When the band of the bend of SiH bonded to three Si (2 modes per cell) at the reacting site after the step GeH4(g) → GeH3* + H* (at two bonded surface atoms (bare Si and bare Si)) on otherwise H-covered Si(110) (1.3 nm² cell) is calculated with r2SCAN+rVV10 (remark: the product may have lower forms), the lowest harmonic frequency in the band is 625 cm^-1 and the highest harmonic frequency in the band is 636 cm^-1.

We ran r2SCAN+rVV10 on the band of the Si-O stretch of OH bonded to Si (mixed with the bend of OH bonded to Si; motion of the slab's own bonds; 5 modes per cell) at the reacting site before the step O-H* + HfCl4 → O-HfCl3* + HCl on α-cristobalite SiO2(101) with 4.9 single silanols per nm² (1.6 nm² cell) (remark: such values missed their lab check in r2SCAN+rVV10) and found that its lowest harmonic frequency in the band is 889 cm^-1, its highest harmonic frequency in the band is 953 cm^-1, its harmonic vibrational wavenumber for light polarised along the surface normal is 925 cm^-1 and its harmonic IR band position for light polarized parallel to the surface is 911 cm^-1.